Computed values

formula; theory; ΔE(BS doublet − quartet) [kJ mol⁻¹]
gaseous RuHF4; PBE0-D3(BJ); 51.8